Computed values

wurtzite BeO (P63mc) | HSEsol | E_form -2.9 eV per atom [measured: formation enthalpy = -145.7 kcal/mol (bromellite)]
AuSn3 (I-42m) | r²SCAN+rVV10 | mean atomic volume 24 Å³ per atom
huntite-type HoFe3(BO3)4 (R32) | r²SCAN+U (on a learned potential's structures, which DFT didn't relax again where its forces were small, with any size correction from that potential's own relaxations) | E_m (H_i, lowest-barrier path) 0.873 eV
Ni2InGe (P2_1/c) | DFT (r2SCAN) | E_form -0.2 eV per atom
Ru2Ir3 (C2/c) | DFT (r2SCAN) | E_form 0.0 eV per atom
ZrMnFe (Amm2) | DFT (r2SCAN) | minimum swap energy ΔE_swap over pairs of unlike atoms -0.07 eV
Sr2AlSbO6 (Fm-3m) | r²SCAN+rVV10 | splitting between the lowest and next conduction bands at the conduction band minimum 2.86 eV | smallest energy separation to the next band among states near the valence band maximum 0.00 eV | smallest principal effective mass of holes 1.69 mₑ | maximum eigenvalue of the hole effective-mass tensor 1.69 mₑ | abs(E_v↑ − E_v↓) 0.00 eV | splitting between the top two valence bands at the VBM 0.00 eV
Mn15Ni16Ru (100) (Fm-3m) | DFT (r2SCAN) | surface energy γ 2.2 J/m^2
karrooite (magnesium dititanate) | DFT (r2SCAN) | calculated band gap E_g 3.3 eV [measured: band gap = 3.6 eV (298 K)]
K2ZnSiO4 (Pca2_1) | DFT (r2SCAN) | shear modulus 32 GPa | Young's modulus E 83 GPa
GdPdIn (111) (Pnma) | DFT (r2SCAN) | E_vac − E_F 3.5 eV
monoclinic silver telluride (10-2) | RPBE | surface energy γ 0.1 J/m^2
C15 ZrW2 (100) | DFT (r2SCAN) | surface energy γ 3.3 J/m^2
Nb3Tc (Fm-3m) | DFT (r2SCAN) | bulk modulus K 214 GPa
LiHf24Si15 (010) (Imm2) | DFT (r2SCAN) | surface energy γ 2.4 J/m^2
Pb16AuZr12Ti3O48 (P1), (1-10) surface | DFT (r2SCAN) (remark: may be polar) | surface energy γ 1.0 J/m^2
PdTeI (P4_2/mmc) | DFT (r2SCAN) | D_calc 6.58 g cm⁻³ | energy above the convex hull of competing phases -33 meV atom⁻¹ | E_coh per atom 2.90 eV per atom | electronic DOS g(E_F) 0.28 per eV per atom
Ba3Ti3O8 (C2/m) | r²SCAN+rVV10 | D_calc 5.86 g cm⁻³ | energy above the convex hull of competing phases 28 meV atom⁻¹ | E_coh per atom 6.47 eV per atom | electronic DOS g(E_F) 0.19 per eV per atom
AgMg2GaS4 (I-42m) | the study of doping limits (r²SCAN, against HSE06's band edges) | p-type doping limit above the VBM 0.83 eV | depth of the n-type pinning level below the bottom of the conduction band 0.84 eV
Sc3Rh4Cu (P4/mmm), elements: metals | DFT (r2SCAN) | minimum swap energy ΔE_swap over pairs of unlike atoms -0.69 eV
Mg4Te3Se (Pmn2_1), neutral missing Mg atom (v_Mg) | r²SCAN+rVV10 | total magnetic moment change ΔM upon vacancy formation 0.00 μ_B
boron subphosphide (10-10) (R-3m) | r²SCAN+rVV10 | surface energy γ 3.7 J/m^2
Ag2FeSnSe4 (010) (Pmn2_1) | DFT (r2SCAN) | ionisation energy 5.1 eV
SbAsS3 (Pnma) | hybrid DFT (HSE06) | calculated band gap E_g 1.9 eV [measured: SbAsS3 (amorphous): optical gap = 1.93 eV (film, 298 K, indirect allowed Tauc fit, as-prepared, optical transmission)]